Task: estimate the a photovoltaic cell's simulation (drift-diffusion, with HSE06's gap and AMSET on r2SCAN's bands) result for Al4 Ga1 Sb5 [Imm2].
Answer: PCE under solar illumination 12.2 %, FF under sunlight 77 %, J<sub>sc</sub>/P<sub>in</sub> under sunlight 226 mA/W and open-circuit voltage (V<sub>OC</sub>) in sunlight 0.70 V

Q: What does a photovoltaic cell's simulation (drift-diffusion, with HSE06's gap and AMSET on r2SCAN's bands) give for Nd2 S3 [Pnma]?
A: The PCE under solar illumination is 7.76 %, the FF under sunlight is 73 %, the J<sub>sc</sub>/P<sub>in</sub> under sunlight is 158 mA/W and the open-circuit voltage (V<sub>OC</sub>) in sunlight is 0.67 V.

Q: What does a photovoltaic cell's simulation (drift-diffusion, with HSE06's gap and AMSET on r2SCAN+U's bands) give for Ge1 O3 Ti1 [R-3]?
A: The PCE under solar illumination is 6.85 %, the FF under sunlight is 81 %, the J<sub>sc</sub>/P<sub>in</sub> under sunlight is 82 mA/W and the open-circuit voltage (V<sub>OC</sub>) in sunlight is 1.03 V.

Q: What does a photovoltaic cell's simulation (drift-diffusion, with HSE06's gap and AMSET on r2SCAN's bands) give for Ba1 Cu2 Te2 [Pnma]?
A: The PCE under solar illumination is 8.53 %, the FF under sunlight is 66 %, the J<sub>sc</sub>/P<sub>in</sub> under sunlight is 322 mA/W and the open-circuit voltage (V<sub>OC</sub>) in sunlight is 0.40 V.

Q: What does a photovoltaic cell's simulation (drift-diffusion, with HSE06's gap and AMSET on r2SCAN's bands) give for Ge4Se3S [P-1]?
A: The PCE under solar illumination is 12.3 %, the FF under sunlight is 75 %, the J<sub>sc</sub>/P<sub>in</sub> under sunlight is 231 mA/W and the open-circuit voltage (V<sub>OC</sub>) in sunlight is 0.71 V.